First-principles data

According to DFT-r2SCAN, Ag3SbO4 (space group P-43n) has an E_f of -0.6 eV atom⁻¹.
According to r²SCAN+D3(BJ), NaLiAg2HfS4 (space group P-42m) has a ⟨ε∞⟩ of 4.183, a static refractive index n(0) averaged over directions of 2.045 and an optical birefringence (extraordinary minus ordinary) of -0.174.
According to MACE-MPA-0 (machine-learned potential), Ca2PtFeN (space group P4/mmm) has a Γ-point frequency of the computational cell's topmost phonon branch of 652.6 cm-1.
According to DD-r²SCANH, Be2CdZn2Se5 (space group R3m) has a calculated smallest valence-to-conduction band gap at the same k-point of 2.909 eV.
According to MS-PBEl, Cs2ZnF5 (space group P4/mmm) (-2% (001) biaxial strain) (remark: doubtful: the average over energy may be far from the value at the Fermi level itself, and can even change the other way) has an electronic DOS in a window of about ±0.2 eV centered on the Fermi energy of 0.875 states/eV per atom.
At the MGGAC level, Zr2Ti3VO2 (space group Imm2) (-1.2% strain applied along the [010] axis) shows an electronic DOS in a window of about ±0.2 eV centered on the Fermi energy of 0.567 states/eV per atom.
At the PET-OMat-S+D3(BJ) (machine-learned potential) level, PbCd4Se5 (space group Imm2) shows a volume of 31 A^3/atom.
According to PET-OMat-S (machine-learned potential), La2Au (space group P-3m1) has a second-order elastic constant C44 of 18.35 GPa, an isotropic Poisson ratio (VRH) of 0.356, a longitudinal wave speed cL in a polycrystal of 2.473 km/s, a shear sound speed (polycrystalline) of 1.170 km/s and a ΘD (elastic) of 121.8 K.
According to PET-MAD-S 1.6 (machine-learned potential), BaSrPdGa (space group R3m) (remark: without LO-TO splitting) has an ω_max(Γ) of 165 cm-1.
At the GW (G0W0@PBEsol) level, stannite Cu2CdSiTe4 (space group I-42m) ((001) plane strained biaxially by +1.5%, remaining dimensions unchanged) shows a calculated smallest valence-to-conduction band gap at the same k-point of 0.784 eV.
At the PET-OMat-S (machine-learned potential) level, Y4RuCo (space group I422) shows a minimum optical phonon frequency ω_min at the Γ point (imaginary modes negative) of 55.82 cm-1.
At the PET-OMAD-S (machine-learned potential) level, Na4Pt2S2TeSe (space group Cm) shows a volume of 22 A^3/atom.
According to DFT-PBEsol, YZrGe (space group P4/nmm) (remark: without LO-TO splitting) has an ω_max(Γ) of 234 cm-1.
According to DFT-HSE06, In5Al2As4P3 (space group R3m) (shear strain of +4.5% between the [1-100] and [0001] directions) has a mean nearest-neighbour distance of 2.508 Å, a minimum first-shell distance around P of 2.362 Å and a d_max from P to its first coordination shell of 2.570 Å.
At the DFT-r2SCAN level, Y6WO12 (space group R-3) ((11-20) plane strained biaxially by +3%, remaining dimensions unchanged) shows a static dielectric constant ε0 of 32.
According to SevenNet-l3i5 (machine-learned potential), CaRuO4F (space group C2/m) (remark: without LO-TO splitting) has an ω_max(Γ) of 868 cm-1.
According to DFT (LDA), BaCaCu4In2 (space group Pmm2) has an electronic DOS in a window of about ±0.4 eV centered on the Fermi energy of 0.535 states/eV per atom.
According to TM, HfPdZn2 (space group F-43m) has an electronic DOS in a window of about ±0.2 eV centered on the Fermi energy of 0.389 states/eV per atom and a mean Fermi speed of 4.786 10⁵ m/s.
According to DFT-PBEsol, In4AlPSb4 (space group I-4m2) has a second-order elastic constant C44 of 30.17 GPa, an isotropic Poisson ratio (VRH) of 0.291, a Vickers hardness (empirical model) of 3.548 GPa, a longitudinal wave speed cL in a polycrystal of 3.880 km/s, a shear sound speed (polycrystalline) of 2.106 km/s and a ΘD (elastic) of 221.6 K.
At the DFT-r2SCAN level, LaCu2HgSi (space group I4mm) shows a D_calc of 8.568 g/cm^3, a mean nearest-neighbour distance of 2.582 Å, a cell parameter a of 4.309 Å, a c of 10.33 Å and an average of the 4 shortest interatomic distances from the Cu site of 2.505 Å.
According to DFT-PBEsol, spinel Hf3N4 has a minimum optical phonon frequency ω_min at the Γ point (imaginary modes negative) of 66.93 cm-1, an average lattice thermal conductivity at 300 K of 13.21 W m⁻¹ K⁻¹ and a mean phonon thermal conductivity κph at 300 K, excluding phonon-isotope scattering of 13.27 W m⁻¹ K⁻¹.
At the DFT-PBEsol level, LaPdGa (space group C2/m) (remark: without LO-TO splitting) shows an ω_max(Γ) of 186 cm-1.
At the DFT-PBEsol level, CoMgSb (space group F-43m) shows a room-temperature resistivity of 12 μΩ·cm.
At the DFT-r2SCAN level, Hg5SSe3Te (space group Imm2) shows a volume of 30 A^3/atom.
According to SevenNet-0 (machine-learned potential), Ba2O5I (space group C2) has an E_f of -1.8 eV atom⁻¹.
According to DFT-PBEsol, MnReGa2Si2 (space group Imma) (remark: doubtful: the gap is so narrow that the bands may be inverted) has an electron band mass of 0.76 m_0.
According to DFT-PBEsol, CaLa2TiO6 (space group R3) has a volume of 13 A^3/atom.
At the DFT-r2SCAN level, Al5As4Sb (space group I-4m2) (-1% strain applied along the [001] axis) shows a calculated band gap of 1.4 eV.
According to PET-OMAD-S+D3(BJ) (machine-learned potential), H4SnP2F2 (space group C2/m) (-2% biaxial strain in the (001) plane) (remark: without LO-TO splitting) has an ω_max(Γ) of 2406 cm-1.
At the optPBE-vdW level, NiPt3Co4 (space group C222) shows a magnetic moment of 1.1 μB per atom.
At the SevenNet-0 (machine-learned potential) level, Mn3CuN (space group P-4m2) (remark: doubtful) shows a Γ-point frequency of the computational cell's topmost phonon branch of 541.4 cm-1.
At the PBEsol on HSE06 bands+SOC level, zinc-blende SiGe (space group F-43m) shows a μn (directional avg., T = 300 K) of 942.5 cm² V⁻¹ s⁻¹ and an isotropically averaged hole mobility (T = 300 K) of 1422 cm² V⁻¹ s⁻¹.